Simulation summary

formula, space group, theory, result
monoclinic NiPd2Se6 (nickel palladium selenide), C2/m, r2SCAN+rVV10, exfoliation energy per unit area 22.2 meV/Å²; layer exfoliation energy (ΔE_exf) 84 meV per atom; exfoliation energy for a more favorable stacking order 29.3 meV/Å²; single-layer ionization energy (IE) 5.50 eV
triclinic YPTeS3, P-1, r2SCAN+rVV10, exfoliation energy per unit area 13.3 meV/Å²; layer exfoliation energy (ΔE_exf) 48 meV per atom; single-layer ionization energy (IE) 6.01 eV
monoclinic HfTaTe4 (hafnium tantalum telluride), P2/m, r2SCAN+rVV10, exfoliation energy per unit area 20.4 meV/Å²; layer exfoliation energy (ΔE_exf) 86 meV per atom; exfoliation energy for a more favorable stacking order 22.6 meV/Å²; N(E_F) of the monolayer 0.44 per eV per atom; single-layer work function Φ 4.59 eV
triclinic PbAlO2H2F3, P-1, r2SCAN+rVV10, exfoliation energy per unit area 56.5 meV/Å²; layer exfoliation energy (ΔE_exf) 127 meV per atom; exfoliation energy E_exf with the layer frozen at its bulk geometry 69.7 meV/Å²
monoclinic ZrSbS4, C2/m, r2SCAN+rVV10, exfoliation energy per unit area 16.6 meV/Å²; layer exfoliation energy (ΔE_exf) 66 meV per atom; N(E_F) of the monolayer 0.32 per eV per atom; single-layer work function Φ 5.99 eV; layer thickness between outermost atomic planes 2.93 Å
tetragonal Sc2Ba2Si2O, I4/mmm, r2SCAN+rVV10, exfoliation energy per unit area 38.8 meV/Å²; layer exfoliation energy (ΔE_exf) 109 meV per atom; single-layer ionization energy (IE) 1.93 eV; monolayer electron affinity 1.88 eV
monoclinic NiMnFeS3 (nickel manganese iron sulfide), P2_1/m, r2SCAN+rVV10, exfoliation energy per unit area 21.8 meV/Å²; layer exfoliation energy (ΔE_exf) 67 meV per atom; single-layer ionization energy (IE) 5.31 eV; monolayer electron affinity 5.20 eV
trigonal TiAt2, P-3m1, r2SCAN+rVV10, exfoliation energy per unit area 14.7 meV/Å²; layer exfoliation energy (ΔE_exf) 76 meV per atom; single-layer ionization energy (IE) 4.23 eV
monoclinic Sc2OCl3, C2/m, r2SCAN+rVV10, exfoliation energy per unit area 15.8 meV/Å²; layer exfoliation energy (ΔE_exf) 42 meV per atom; single-layer ionization energy (IE) 4.37 eV; monolayer electron affinity 3.26 eV
ThH2Br2, R-3m, r2SCAN+rVV10, exfoliation energy per unit area 9.6 meV/Å²; layer exfoliation energy (ΔE_exf) 25 meV per atom; exfoliation energy for a more favorable stacking order 14.8 meV/Å²
GeOSe, C2, r2SCAN+rVV10, exfoliation energy per unit area 15.2 meV/Å²; layer exfoliation energy (ΔE_exf) 63 meV per atom; single-layer ionization energy (IE) 6.26 eV; monolayer electron affinity 3.44 eV; layer thickness between outermost atomic planes 3.62 Å
monoclinic C3H2KN5O5, P2_1/c, r2SCAN+rVV10, exfoliation energy per unit area 26.5 meV/Å²; layer exfoliation energy (ΔE_exf) 29 meV per atom; exfoliation energy E_exf with the layer frozen at its bulk geometry 36.7 meV/Å²; single-layer ionization energy (IE) 5.61 eV
monoclinic Ni2SrTe3O8Cl2, P2_1/c, r2SCAN+U+rVV10, exfoliation energy per unit area 19.6 meV/Å²; layer exfoliation energy (ΔE_exf) 36 meV per atom; single-layer ionization energy (IE) 6.90 eV
In2Se3, C2/m, r2SCAN+rVV10, exfoliation energy per unit area 20.0 meV/Å²; layer exfoliation energy (ΔE_exf) 54 meV per atom; single-layer ionization energy (IE) 6.45 eV; monolayer electron affinity 5.21 eV
trigonal NiGa2Se4 (nickel gallium selenide), P-3m1, r2SCAN+rVV10, exfoliation energy per unit area 16.4 meV/Å²; layer exfoliation energy (ΔE_exf) 29 meV per atom; single-layer ionization energy (IE) 4.89 eV; monolayer electron affinity 3.70 eV
BiSe2, C2/m, r2SCAN+rVV10, exfoliation energy per unit area 17.7 meV/Å²; layer exfoliation energy (ΔE_exf) 96 meV per atom; single-layer ionization energy (IE) 5.62 eV